DFT results

1. baddeleyite-type HfO2, lanthanum–hydrogen defect pair (La_Hf–H_i), net magnetization 0 μB (q = 0), 1 μB (q = -1): DD-r2SCAN (remark: one charge is never the lowest (negative U); from an extrapolated curve; such values missed their lab check) lattice relaxation energy in charge state -1, starting from the relaxed structure of charge state 0 0.99 eV, Huang-Rhys parameter for charge state -1, from the relaxed geometry of charge state 0 27